At the ωB97M-V/SMD//B3LYP-D4 level, the aqueous-phase intermediate of the oxidation of Cd(OH)(H2O)2-SH, a CdS cluster model, at its Cd-S bond by H2O2 (3 further explicit waters, etchant at 1 mol/L, multistep oxidation; at this point: with the bond whole and a new group other than water on the metal) shows a Wiberg bond order (WBO) of the cadmium–sulfur bond to the leaving group of 0.41, a q_IAO(central Cd) of 1.46 e and an IAO charge on the leaving S of -0.81 e.